Calculated properties

formula  system  functional  remark  Fermi level above the amorphous InGaZnO4 VBM at which charge states +4 and +2 have equal formation energy [eV]
an O vacancy with added 2 H near the interface of amorphous HfO2 on amorphous InGaZnO4  0.0 Å into the amorphous HfO2 from interface 1  HSE06  one site in one model; one charge is only metastable; the glass itself may hold the carrier; the passivant doesn't stay bonded at the defect; includes a wider rearrangement of the stack; its depth differs with its charge; this method missed its lab check  3.27